Computed values

formula  symmetry  case  measured  functional  remark  result
ordered Ga₀.₂₅Sc₀.₂₅In₀.₅N  Cmmm, no. 65  -  -  DFT-r2SCAN  -  density 7.183 g/cm³; mean distance to the nearest neighbour 2.206 Å; lattice constant a 6.400 Å; lattice constant b 8.966 Å; lattice constant c 3.226 Å; mean distance from the Ga site to its 6 nearest neighbours 2.225 Å
Nb4WCr  P4/mmm  -  -  DFT-r2SCAN  -  density 10.15 g/cm³; mean distance to the nearest neighbour 2.739 Å; lattice constant a 3.189 Å; lattice constant c 9.766 Å; mean distance from the Nb site to its 14 nearest neighbours 2.974 Å
Be₄ZnS₅ (beryllium zinc sulfide)  R3m, no. 160  -  -  DFT-r2SCAN  -  density 2.816 g/cm³; mean distance to the nearest neighbour 2.119 Å; lattice constant a 3.516 Å; lattice constant c 43.26 Å; mean distance from the Be site to its 4 nearest neighbours 2.131 Å
YAu₂Ga₂ intermetallic  I4/mmm, no. 139  -  -  DFT-r2SCAN  -  density 10.49 g/cm³; mean distance to the nearest neighbour 2.731 Å; lattice constant a 4.026 Å; lattice constant c 12.16 Å; mean distance from the Ga site to its 8 nearest neighbours 2.736 Å
Pb6 S1 Se3 Te2  C2/m, no. 12  -  -  DFT-r2SCAN  -  density 7.946 g/cm³; mean distance to the nearest neighbour 3.076 Å; lattice constant a 19.32 Å; lattice constant b 4.432 Å; lattice constant c 8.866 Å; β of the conventional cell 103.4 °
Ag2 Ge1 Mo1 N4  I4̄, no. 82  -  -  DFT-HSE06  -  density 6.670 g/cm³; mean distance to the nearest neighbour 1.976 Å; lattice constant a 5.030 Å; lattice constant c 8.665 Å; mean distance from the Ag site to its 4 nearest neighbours 2.386 Å
KLi₂Sb (potassium lithium antimonide)  Amm2, no. 38  -  -  DFT-PBEsol  -  density 2.494 g/cm³; mean distance to the nearest neighbour 2.790 Å; lattice constant c 8.155 Å
IrGa  Pnma  -  -  DFT-r2SCAN  -  density 14.65 g/cm³; mean distance to the nearest neighbour 2.547 Å; lattice constant a 6.162 Å; lattice constant b 2.959 Å; lattice constant c 6.513 Å; mean distance from the Ga site to its 8 nearest neighbours 2.614 Å
SrTe₃ (strontium telluride)  P4/mbm, no. 127  -  -  DFT-HSE06  doubtful: the cell's symmetry or starting geometry may have kept it from a lower structure  density 6.017 g/cm³; mean distance to the nearest neighbour 3.139 Å; lattice constant a 7.918 Å; lattice constant c 4.141 Å; mean distance from the Te site to its first shell of neighbours 3.006 Å
ordered KNaSe₀.₅Te₀.₅  P4mm, no. 99  -  -  DFT-HSE06  -  density 2.853 g/cm³; mean distance to the nearest neighbour 3.136 Å; lattice constant a 4.896 Å; lattice constant c 8.031 Å; mean distance from the K site to its 9 nearest neighbours 3.652 Å
ZrPt₅ intermetallic  Cmmm, no. 65  -  -  DFT-r2SCAN  -  density 18.45 g/cm³; mean distance to the nearest neighbour 2.788 Å; lattice constant a 3.958 Å; lattice constant b 12.06 Å; lattice constant c 4.022 Å; mean distance from the Zr site to its 12 nearest neighbours 2.819 Å
Na₂PdF₆ (sodium palladium fluoride)  P3̄m1, no. 164  -  -  DFT-r2SCAN  -  density 4.034 g/cm³; mean distance to the nearest neighbour 2.058 Å; lattice constant a 5.483 Å; lattice constant c 4.211 Å; mean distance from the Na site to its 12 nearest neighbours 2.676 Å
MoRh₂Al₃ intermetallic  P4/mmm, no. 123  -  -  DFT-r2SCAN  -  density 7.652 g/cm³; mean distance to the nearest neighbour 2.592 Å; lattice constant a 2.943 Å; lattice constant c 9.587 Å; mean distance from the Mo site to its 12 nearest neighbours 2.814 Å
In₂S₃ (indium sulfide)  Fddd, no. 70  -  In2S3 (β, I41/amd): density = 4.63 g/cm³ (300 K)  DFT-PBEsol  -  density 4.777 g/cm³; mean distance to the nearest neighbour 2.568 Å; lattice constant a 7.490 Å; lattice constant b 10.72 Å; lattice constant c 22.57 Å; mean distance from the In site to its 6 nearest neighbours 2.635 Å
V  Pm3̄n, no. 223  -  V (bcc, Im-3m): density = 6.12 g/cm³ (293 K)  DFT-r2SCAN  -  density 6.242 g/cm³; mean distance to the nearest neighbour 2.454 Å; lattice constant a 4.768 Å; shortest distance from V to another atom 2.384 Å
ordered Sn₀.₆₂₅Ge₀.₃₇₅  P1, no. 1  -  -  DFT-PBEsol  -  density 6.342 g/cm³; mean distance to the nearest neighbour 2.638 Å; lattice constant a 6.292 Å; lattice constant b 6.579 Å; lattice constant c 6.582 Å; mean distance from the Sn site to its 4 nearest neighbours 2.799 Å
V₂Ru₂Co₃Pt intermetallic  Fmmm, no. 69  -  -  DFT-r2SCAN  -  density 11.46 g/cm³; mean distance to the nearest neighbour 2.550 Å; lattice constant a 7.153 Å; lattice constant b 7.273 Å; lattice constant c 7.532 Å; mean distance from Pt to its 12 nearest neighbours 2.588 Å
CuAgPb2N2O2  Pm  -  -  DFT-r2SCAN  -  density 7.474 g/cm³; mean distance to the nearest neighbour 1.985 Å; lattice constant a 5.043 Å; lattice constant b 3.635 Å; lattice constant c 7.855 Å; β of the conventional cell 94.76 °
L12 TiCo₃  -  (110) biaxial strain, ε = +2.4%  -  DFT-r2SCAN  doubtful  density 7.841 g/cm³; mean distance to the nearest neighbour 2.495 Å; shortest distance from Co to its first shell of neighbours 2.495 Å; longest distance from Co to its first shell of neighbours 2.597 Å; strain normal to the (110) plane -1.615 %
Sr₄Pt intermetallic  P2/m, no. 10  -  -  DFT-PBEsol  -  density 4.154 g/cm³; mean distance to the nearest neighbour 2.932 Å; lattice constant a 6.958 Å; lattice constant b 4.374 Å; lattice constant c 7.166 Å; β of the conventional cell 91.03 °
Ga4 In2 La2 Pd1 Pt1  C222, no. 21  -  -  DFT-r2SCAN  -  density 8.615 g/cm³; mean distance to the nearest neighbour 2.716 Å; lattice constant a 6.149 Å; lattice constant b 11.10 Å; lattice constant c 6.144 Å; mean distance from Pd to its 4 nearest neighbours 2.672 Å
ordered In₀.₅Ga₀.₂₅Al₀.₂₅As₀.₂₅P₀.₇₅  Cm, no. 8  -  -  DFT-HSE06  -  density 4.355 g/cm³; mean distance to the nearest neighbour 2.427 Å; lattice constant a 13.44 Å; lattice constant b 4.051 Å; lattice constant c 7.026 Å; β of the conventional cell 99.79 °
ordered MgAl₁.₅Ga₀.₅O₄  Cm, no. 8  -  -  DFT-HSE06  -  density 4.459 g/cm³; mean distance to the nearest neighbour 1.907 Å; lattice constant a 9.249 Å; lattice constant b 2.796 Å; lattice constant c 9.425 Å; β of the conventional cell 90.26 °
TaTi₃Ge₂ (tantalum titanium germanide)  I4mm, no. 107  -  -  DFT-r2SCAN  -  density 8.057 g/cm³; mean distance to the nearest neighbour 2.629 Å; lattice constant a 3.662 Å; lattice constant c 14.44 Å; mean distance from the Ta site to its 5 nearest neighbours 2.665 Å
ZrNbTi₂Ge₂ (zirconium niobium titanium germanide)  I4mm, no. 107  -  -  DFT-r2SCAN  -  density 6.848 g/cm³; mean distance to the nearest neighbour 2.693 Å; mean distance from Nb to its 5 nearest neighbours 2.743 Å; mean distance from Zr to its 5 nearest neighbours 2.743 Å
Ag2 Be1 Br2 I2  Fmm2, no. 42  -  -  DFT-r2SCAN  -  density 4.695 g/cm³; mean distance to the nearest neighbour 2.419 Å; lattice constant a 8.653 Å; lattice constant b 9.258 Å; lattice constant c 11.27 Å; mean distance from I to its nearest neighbour 2.447 Å
SnCoGe  F-43m  -  -  DFT-r2SCAN  -  density 8.131 g/cm³; mean distance to the nearest neighbour 2.551 Å; lattice constant a 5.891 Å; mean distance from the Co site to its 8 nearest neighbours 2.551 Å
Cd4 O3 Se1  P4̄3m, no. 215  -  -  DFT-r2SCAN  -  density 6.300 g/cm³; mean distance to the nearest neighbour 2.280 Å; lattice constant a 5.337 Å; mean distance from Se to its 4 nearest neighbours 2.563 Å; mean distance from O to its 4 nearest neighbours 2.239 Å
Au₄Al₃ intermetallic  I4/mmm, no. 139  -  -  DFT-r2SCAN  -  density 12.51 g/cm³; mean distance to the nearest neighbour 2.627 Å; lattice constant a 3.475 Å; lattice constant c 19.10 Å; mean distance from the Au site to its 12 nearest neighbours 2.926 Å
AlCd  P-3m1  4 + 4 superlattice  -  DFT-PBEsol  -  density 6.082 g/cm³; mean distance to the nearest neighbour 2.880 Å; lattice constant a 2.890 Å; lattice constant c 21.05 Å; mean distance from Cd to its 12 nearest neighbours 3.090 Å; mean distance from Al to its 12 nearest neighbours 2.918 Å
Ge1 Hf1 Mg2 Se6  R3, no. 146  -  -  DFT-r2SCAN  -  density 5.467 g/cm³; mean distance to the nearest neighbour 2.610 Å; lattice constant a 6.683 Å; lattice constant c 18.22 Å; mean distance from the Hf site to its 6 nearest neighbours 2.656 Å
Cr₄Ga intermetallic  I4/m, no. 87  -  -  DFT-r2SCAN  -  density 7.820 g/cm³; mean distance to the nearest neighbour 2.449 Å; mean distance from Ga to its 14 nearest neighbours 2.666 Å